First-principles data

Calculations on a surface Si atom (bonded to 3 Co and Si, and to N of the adsorbate; 0.1 Å above the adsorbate-free surface's top heavy atom) beside intact adsorbed Zr(NEtMe)4 on clean CoSi₂(111) with the surface stacking sequence Si/Co/Si (adsorbate coverage of 0.91 per nm²) with PBEsol ΔSCF on r²SCAN+rVV10 geometries (remark: its lab check passed, but had no case like this) yield a Si 2p3/2 binding energy (referenced to the Fermi level, calibrated to one measured line) of 99.55 eV and a binding energy offset of the silicon 2p3/2 photoemission peak from the substrate's own peak of -0.03 eV.

Calculations on the reaction Si-H + NH3 → Si-NH2 + H2 of one molecule with one Si-H bond in hydrogenated amorphous SiCN with 39 atomic percent hydrogen (simulated as Si₃₆N₂₂C₂₈H₅₄) (one site selected as typical, initial bond length 1.49 Å, attacked Si linked to 1 H and 3 C, leaving-group H to 1 Si) with rev-vdW-DF2 on r²SCAN+rVV10 geometries (remark: not checked against measurements; the glass is a bond-switching model) yield a relative energy ΔE of the reactant complex (free gas + empty glass = 0) of 0.01 eV.

With transition-state theory on ωB97M-V//r²SCAN+rVV10, we obtain for the reaction N-H* + benzaldehyde → N-(benzaldehyde·H)* on amorphous Si3N4 with 4.3 NH2 and 4.3 NH per nm² (1.16 nm² cell, gas at 10 Pa) (remark: r2SCAN+rVV10 missed its lab check on sticking probabilities; its edge-sharing tetrahedra may be unusually reactive; one patch of a glass that a learned potential made; the product can fall back, so it assumes a further step that takes 1 s; the slab has a lower form) a common logarithm of the net per-site reaction rate in s⁻¹ at 150 °C, competition from other reactions ignored of -7.0, a common logarithm of the net per-site reaction rate in s⁻¹ at 250 °C, competition from other reactions ignored of -6.3, a common logarithm of the net per-site reaction rate in s⁻¹ at 350 °C, competition from other reactions ignored of -7.1 and a common logarithm of the net per-site reaction rate in s⁻¹ at 450 °C, competition from other reactions ignored of -8.1.

With HISS, we obtain for interstitial O in amorphous In-Ga-Zn-O with an In:Ga:Zn atomic ratio of 10:1:1 (site geometry at q = 0: peroxide, O(1)–In 2.23, 2.25 Å, O(2)–Zn 1.97 Å, O(2)–In 2.26, 2.41 Å) (remark: a learned potential made the glass; not checked against measurements, and a related check on crystals missed; one site in one model) a transition level ε(0/2−) measured down from the CBM of 0.77 eV and a transition level ε(0/2−) measured from the VBM of 2.21 eV.

With DFT (PBEsol), we obtain for v_Ti in hexagonal pentatitanium trisilicide (Ti₅Si₃) (space group P6₃/mcm) (remark: the same calculation in r2SCAN missed its lab check on diffusion in compounds) an E_f,eff (300 °C, stoichiometric composition) of 2.86 eV.

With r²SCAN+rVV10, we obtain for the reaction SiH2Cl2(g) → SiHCl2* + H* (dissociative adsorption) at the two atoms of one dimer (bare Si and bare Si) on clean Si(001)-2x1, one subsurface P just under the site (lateral cell area of 2.36 nm²) (remark: this method missed its lab check on barriers) an activation energy from the adsorbed state of 0.22 eV, a transition state energy with respect to the isolated reactants of -0.19 eV, a reverse activation barrier E_a(rev) of 2.24 eV and a max(E_j − E_i) over all states i and later states j of the reaction path of 0.22 eV.

Calculations on the surface reaction NHNH(ads) → NHN(ads) + H(ads) on the Mo/N-terminated (001) plane of β-Mo₂N with rev-vdW-DF2 (remark: not checked against measurements) yield an energy change of the surface reaction, each species adsorbed on its own of -0.09 eV.

With DFT-LDA, we obtain for rutile-type TiO₂ with 2 substitutional Al on the Ti sublattice and 1 vacancy on the O sublattice per 8-formula-unit cell (lowest-energy configuration found, (101) film coherently strained to SnO₂, space group P1, ideal rutile axes) (remark: not checked against measurements; undoped rutile TiO2 comes out much too soft; includes local shifts around the defects) a mean polar displacement Δ_Ti along a of 0.086 Å, a mean polar off-centring of titanium along the b axis of 0.065 Å and a site-averaged Ti polar displacement δ_c of 0.061 Å.

With r2SCAN meta-GGA, we obtain for an O atom (bonded to 1 In, 1 Ga and 1 Zn; 3.22 Å from the defect) at an O vacancy (charge +2; the missing O was bonded to 1 In, 1 Ga and 1 Zn; nearest metals In at 2.2 Å, Ga at 2.4 Å, Zn at 2.7 Å, Zn at 2.8 Å and In at 3.2 Å) in InGaZnO₄ in the amorphous state (remark: such values missed their lab check; a learned potential made the glass; the sign means little, as η is near 1) a NQCC C_Q for ¹⁷O of 5.92 MHz and a quadrupole asymmetry parameter η of 0.92.

With B3LYP-D4/C-PCM, we obtain for the aqueous cleavage of the Sn-O bond of Sn(OH)3-OIn(OH)2(H2O) (a cluster model of an oxide of In, Ga, Zn or Sn, such as IGZO or ITO) by HF with H3O⁺ (reactants plus 3 explicit H2O, preformed etchant complex conc. 1 M, incoming group attaches to the metal first) (remark: this method missed its lab check; the metal has fewer neighbors than in many solids, so may react far more easily than its film; the metal may hold too few waters; ωB97M-V's barriers on metals are below measured ones; forms with a further bridge, which can be much lower, were left out) a free energy difference at 25 °C between the two points that fix the ωB97M-V barrier (upper minus lower) of 51.8 kJ mol⁻¹.

With DFT (PBEsol), we obtain for Gd/Ge co-doped Hf₀.₅Zr₀.₅O₂ (12.5/6.25 cat.%, antipolar o-phase, Pbca) with 3.12% of its O sites vacant for charge balance (fully relaxed, single Hf₁₃Zr₁₃Gd₄Ge₂O₆₂ SQS) (remark: not checked against measurements) a minimum pseudocubic lattice parameter of 5.049 Å, a length of the middle pseudocubic axis of 5.113 Å and a max(a_pc, b_pc, c_pc) of 5.241 Å.

With rev-vdW-DF2//r²SCAN+rVV10, we obtain for the reaction [C6H17N2Si]* + Mo(MeCp)(CO)2(NO) → [C6H17N2Si]Mo(MeCp)(CO)(NO)* + CO (Mo(MeCp)(CO)2(NO) = dicarbonyl(methylcyclopentadienyl)(nitrosyl)molybdenum) at a full inhibitor layer of bis(dimethylamino)dimethylsilane (bound by SiMe2(NMe2)2 → SiC6H17N2* + ½ H2; 2.0 per nm²) on Mo(110) (clean surface) (slab cell with a surface area of 1.54 nm²) (remark: not checked against measurements; the separated products may be too high) a reaction energy from the separated reactants to the separated products of 1.18 eV.

With r²SCAN+rVV10, we obtain for an N atom (in C2H6N; bonded to 2 C, and to Ti of the surface) of the adsorbed product of the step HfCp(NMe2)3 → Hf(C5H5)(NMe2)2* + NMe2* on clean TiN(100) slab (adsorbate coverage of 0.86 per nm²) (remark: the program warned about the relaxation's electronic state; the product may have lower forms) a N-C bond distance of 1.44 Å, a d(N–Ti_surf) of 2.01 Å and a height relative to the topmost heavy atom of the surface before adsorption of 2.1 Å.

Calculations on the SnCl(OH)⁺ + Cl + 2e⁻ channel in electron ionization of gaseous SnCl₂(OH) with r²SCAN-D4//ωB97X-D3(BJ) (remark: not checked against measurements) yield a 0 K thermochemical threshold energy of 11.57 eV.

With r2SCAN meta-GGA, we obtain for V_O containing one H in amorphous In_2Ga_1Zn_2O_x (remark: a learned potential made the glass; not checked against measurements) a std. dev. of the lowest single-hop energy barrier over sites, H migration among metal sites, charge state +1 of 0.84 eV.

Calculations on the tetragonal P42/nmc phase of HfO₂ with Mo substituting on 12.5% of the cation sublattice, charge-balanced by vacancies on 6.25% of the cation sites (fully relaxed, single Hf₂₆Mo₄O₆₄ SQS) with HSE06 hybrid DFT (remark: not checked against measurements; the tetragonal cell is distorted, and is tetragonal only on average) yield an orientationally averaged ε_∞ of 4.51.

Calculations on the dissociation of adsorbed HCOOH into adsorbed CHOH and O on Ru(0001) with 1.3 preadsorbed ethylbenzene molecules per nm² (1.59 nm² cell, PhEt: ethylbenzene) with harmonic transition-state theory on rev-vdW-DF2 (remark: this method missed its lab check on clean surfaces' barriers; any barrier to entering the layer is left out) yield a base-10 logarithm of the reaction probability per incident gas molecule at 300 °C, if not blocked by the layer of -2.5.

Calculations on the reaction O-H* + HfCp2Cl2 → O-Hf(C5H5)2Cl* + HCl (HfCp2Cl2 = dichlorobis(cyclopentadienyl)hafnium) at a full inhibitor layer of acetic acid (bound by AcOH + OH* → C2H3O2* + H2O; 3.4 per nm²), less one molecule per cell, on amorphous SiO₂ with 4.1 OH/nm² (supercell area 1.45 nm², p_gas = 10 Pa) with transition-state theory on rev-vdW-DF2//r²SCAN+rVV10 (remark: not checked against measurements; an unconfirmed saddle; one patch of a glass that a learned potential made; the slab has a lower form; with estimated vibrations) yield an Arrhenius activation energy of the reaction from the adsorbed state at 250 °C of 0.92 eV, a log10 of the first-order rate constant for reaction of the adsorbed species, in s⁻¹, at 250 °C of 2.5, a log10 k_r (reverse reaction, k_r in s⁻¹) at 250 °C of 12.4 and a log10 of the reactive sticking coefficient at 250 °C of -7.7.

With r²SCAN+rVV10, we obtain for Mgᵢ in hexagonal cadmium selenide a Bader charge of the Mg atom in charge state +2 of 1.68 e.

With r²SCAN + Boltzmann transport, we obtain for CaCu5-type YCu5 (space group P6/mmm) (remark: this method missed its lab check) a ρ_ph along the a axis at 673 K of 30.2 micro-ohm cm, a c-axis phonon-limited resistivity at 673 K of 13.6 micro-ohm cm and a directionally averaged electron-phonon resistivity at 673 K of 21.5 micro-ohm cm.

Calculations on a two-atom system of uncharged Kr and Mo in free space (lowest electronic state found, unrestricted calculation) with scalar-relativistic r²SCAN yield a ⟨S²⟩ at 0.7 Å of 2.01, a ⟨S²⟩ at 0.8 Å of 2.01, a ⟨S²⟩ at 0.9 Å of 2.01, a ⟨S²⟩ at 1 Å of 2.04, a ⟨S²⟩ at 1.1 Å of 2.01 and a ⟨S²⟩ at 1.2 Å of 0.00.

With HSE06 hybrid DFT, we obtain for Pt_Ga in cubic gallium arsenide (overall spin moment 2 μB when the defect charge is +1, 3 μB when it is 0) (remark: the spin is unsure) a generalised configuration coordinate offset ΔQ between the +1 and 0 charge states of 2.03 amu^½ Å and a maximum ionic displacement between the +1 and 0 charge states of 0.07 Å.

With HSE06 hybrid DFT, we obtain for O vacancy with added Cl near the amorphous SiO₂/amorphous InGaZnO₄ interface (model 2) (at a depth of 1.7 Å in amorphous SiO₂ from interface 1) (remark: one site in one model; includes a wider rearrangement of the stack; a nearby site is lower; a lower state of another sort isn't counted; not checked against measurements) a passivation reaction energy at the midgap Fermi level of amorphous InGaZnO₄, chemical potential set by Cl₂ molecules (negative if exothermic) of -2.11 eV and an E_reaction (passivation by HCl, −1/2 H₂) at E_F = E_midgap of a-InGaZnO₄, negative for exothermic of -1.13 eV.

With r²SCAN+rVV10, we obtain for polar orthorhombic (Pca21) ZrO2 with Y on 6.25% of the cation sites and Ta on 6.25% of the cation sites ((001) film at -2% biaxial strain, one quasi-random Zr28Y2Ta2O64 cell, single domain, axis 1 the long one and 3 along the polarization as counted from fluorite) (remark: not checked against measurements) an elastic constant C11 of 439 GPa, an elastic constant C22 of 391 GPa, an elastic constant C33 of 398 GPa, an elastic constant C23 of 146 GPa, an elastic constant C13 of 138 GPa and an elastic constant C12 of 196 GPa.